Simulation summary

## Co₆Fe₆NiMn [#38]
r2SCAN results
formation energy from the elements: -0.12 eV/atom

## Bi₄Sb₂Se₃Te₆ [#156], neutral vacancy on the Bi sublattice (VBi) (site 1 of 4), 45-atom supercell, referenced to the pure elements
r2SCAN results
remark: doubtful: it includes the strain energy of another functional's geometry
E_form: 2.79 eV

## Pt₃Sr₄P [#25], Na atom occupying a Sr lattice site (NaSr) (next to 4 P and 3 Pt), 1 out of 16
r2SCAN results
density of states within about 0.4 eV of the Fermi energy: 0.272 states/eV per atom

## OsLi₄H₆ [#167], Rh atom occupying an Os lattice site (RhOs), 1 out of 4
HSE06 results
computed largest gap near EF: 3.103 eV
computed highest occupied to lowest unoccupied eigenvalue gap: 0.000 eV

## W₄TaS₉Te [#160]
vdW-DF3-opt2 results
density of states within about 0.4 eV of the Fermi energy: 0.166 states/eV per atom

## In₂Ag₈Mg [#12]
r2SCAN results
atomic volume: 18.2 Å³/atom

## IrRhZnGa [F-43m], (110) surface, 6.3 Å film
r2SCAN results
E_surf: 1.93 J/m2

## AuCs₅As₂ [#166], (112̄0) surface plane, 15.3 Å thick film
AM05 results
remark: doubtful: it includes the strain energy of another functional's geometry
E_surf: 0.29 J/m2